G0W0@ωB97X-D3(BJ)//ωB97X-D3(BJ) predicts that gaseous Ge(OH)(acac) (name: (acetylacetonato)(hydroxo)germanium) (remark: not checked against measurements) has an ionisation energy of occupied level 17, counted from the highest, degenerate levels grouped of 23.0 eV, an ionisation energy of occupied level 18, counted from the highest, degenerate levels grouped of 24.2 eV, an ionisation energy of occupied level 19, counted from the highest, degenerate levels grouped of 25.1 eV, an ionisation energy of occupied level 20, counted from the highest, degenerate levels grouped of 29.7 eV and an ionisation energy of occupied level 21, counted from the highest, degenerate levels grouped of 31.9 eV.